Task: estimate the r2SCAN result for Li$_{7}$Pt in No. 225.
Answer: density 3.268 g/cm³, mean distance to the nearest neighbour 2.797 Å, lattice constant a 7.912 Å and mean distance from the Li site to its 12 nearest neighbours 2.797 Å

Q: What does SevenNet-0 (machine-learned potential) give for In3Al4As4P3 in R3m (remark: without LO-TO splitting)?
A: The top optical phonon is 390 cm⁻¹.

Q: What does r2SCAN give for PbCaTe$_{2}$ in No. 123?
A: The shear modulus (Hill average) is 24.87 GPa, the Young's modulus (Hill average) is 62.18 GPa, the elastic constant C11 is 74.11 GPa, the elastic constant C12 is 38.80 GPa and the elastic constant C13 is 11.16 GPa.

Q: What does r2SCAN give for ZnCaSrP$_{2}$ in No. 36 (biaxially strained by -3% in the (001) plane, cell otherwise fixed)?
A: The energy relative to the unstrained cell is 22.57 meV/atom and the mean in-plane stress, positive in tension is -5.391 GPa.

Q: What does r2SCAN give for akimotoite (magnesium metasilicate) (uniaxially strained by -3% along [1$\bar{1}$00])?
A: The hole mass (harmonic mean over directions) is 1.609 m_e, the energy relative to the unstrained cell is 10.45 meV/atom and the uniaxial stress, positive in tension is -12.53 GPa.

Q: What does r²SCAN+rVV10 give for Mo$_{3}$Ti$_{5}$ in No. 123?
A: The density of states within about 0.4 eV of the Fermi level is 1.410 states/eV per atom.

Q: What does SCAN+rVV10 give for InAuNi$_{2}$ in No. 123?
A: The density of states within about 0.2 eV of the Fermi level is 0.335 states/eV per atom and the mean Fermi velocity is 3.445 10⁵ m/s.

Q: What does PBEsol give for Al$_{7}$InN$_{2}$Sb$_{6}$ in No. 25 (with the lattice vectors of InAl$_{7}$N$_{2}$As$_{6}$)?
A: The mean distance to the nearest neighbour is 2.288 Å and the mean distance from the Sb site to its 4 nearest neighbours is 2.770 Å.

Q: What does PBEsol give for Fe$_{6}$Mn in No. 12 (uniaxially strained by +1% along [010]) (remark: not the ground state; doubtful)?
A: The density of states within about 0.2 eV of the Fermi level is 1.567 states/eV per atom, the spin polarisation near the Fermi level is -3.95 %, the largest spin moment on one atom is 0.785 μB, the energy relative to the unstrained cell is 1.438 meV/atom and the uniaxial stress, positive in tension is 4.425 GPa.

Task: estimate the PBEsol result for Al$_{8}$Cu$_{4}$Lu in No. 139.
Answer: energy of formation -0.30 eV per atom

Q: What does r2SCAN give for Ti$_{2}$SiMoC$_{4}$ in No. 156 (biaxially strained by -2% in the (0001) plane)?
A: The density of states within about 0.4 eV of the Fermi level is 0.348 states/eV per atom, the energy relative to the unstrained cell is 10.69 meV/atom and the mean in-plane stress, positive in tension is -7.075 GPa.

Q: What does MACE-MPA-0 (machine-learned potential) give for Ag3Cu in Pmmn?
A: The volume is 16.6 Å³ per atom.

Task: estimate the PET-OMat-S (machine-learned potential) result for Zn$_{4}$CsN$_{2}$As in No. 123.
Answer: energy of formation 0.05 eV per atom

Q: What does PBEsol give for AlZn$_{7}$Eu$_{2}$ in No. 115 (under uniaxial strain of +2% in the [110] direction, other dimensions fixed)?
A: The net moment is 1.38 μB per atom.

Q: What does r2SCAN give for Bi$_{2}$GeN$_{2}$O$_{2}$ in No. 164?
A: The mean electron mass is 0.43 electron masses.

Q: What does PET-OMat-S (machine-learned potential) give for Pt$_{2}$TiS$_{6}$ in No. 162 (remark: doubtful: it includes the strain energy of another functional's geometry)?
A: The energy of formation is -0.60 eV per atom.